DFT results

- MgO [Fm-3m], Ga on Mg's site next to Sc on Mg's site, charge +1, spin 1/2, about C2v symmetry, nucleus: Mg with 6 O at 2.08 to 2.11 Å, 4.13 Å from the atom with the most spin, mean of 2 alike: r²SCAN on HSE06 geometries (remark: this charge is never the stable one) quadrupole coupling eQVzz/h of ²⁵Mg 0.65 MHz, net spin on the atom (in its Voronoi cell) 0.007 electrons
- C [Fd-3m], Al on C's site next to Mg on C's site, charge +1, spin 1, about C3v symmetry, nucleus: Mg with 6 C at 1.99 to 2.25 Å and 1 Al at 2.12 Å, part of the defect, 1.99 Å from the atom with the most spin: PBEsol on HSE06 geometries quadrupole coupling eQVzz/h of ²⁵Mg -8.06 MHz, net spin on the atom (in its Voronoi cell) 0.100 electrons
- h-BN [P63/mmc], defect pair of C on the B site and Mg on the B site, at the measured lattice, charge -1, spin 1/2, about C1 symmetry, nucleus: Mg with 4 N at 1.88 to 2.23 Å, part of the defect, 2.75 Å from the atom with the most spin: r²SCAN on HSE06 geometries (remark: this charge is never the stable one) quadrupole coupling eQVzz/h of ²⁵Mg 9.32 MHz, net spin on the atom (in its Voronoi cell) 0.022 electrons